Computed values

Q: What does r2SCAN meta-GGA give for Ta$_{2}$O$_{5}$ (space group Pbam)?
A: The formation energy per atom is -3.00 eV/atom.
When Ta2O5 (phase not stated) is measured, the formation enthalpy is -2060 kJ/mol.

Task: estimate the SCAN result for Co$_{2}$Ni$_{2}$HfZrSi$_{4}$ (space group C222).
Answer: net magnetization 0.24 μB/atom